monoclinic PdPtGeSi in #11 by r²SCAN (remark: doubtful: it includes the strain energy of another functional's geometry) → formation energy per atom -0.53 eV/atom
rhombohedral ScSbSe₂Te in #160 by PBE+D3(BJ) → formation energy per atom -0.85 eV/atom
Fe2PtNi9 in Cmmm by SCAN (remark: doubtful: it includes the strain energy of another functional's geometry) → formation energy per atom -0.13 eV/atom
tetragonal ordered Hf₀.₅Zr₀.₅N in #141 by rev-vdW-DF2 → formation energy per atom -2.08 eV/atom
monoclinic Ga₂In₄As₅P in #8 by r²SCAN → formation energy per atom -0.40 eV/atom
rhombohedral Sc₂SeTe₂ in #166 by PBE+D3(BJ) → formation energy per atom -1.35 eV/atom
rhombohedral TiCaO₃ in #148 by r2SCAN+rVV10 → formation energy per atom -3.47 eV/atom [measured: TiCaO3 (monoclinic): formation enthalpy = -1662 kJ/mol]
LaAlO3 in C2/m by GGA-PBEsol → formation energy per atom -3.26 eV/atom [measured: La2Al2O6 (R-3c): formation enthalpy = -3588 kJ/mol (298 K)]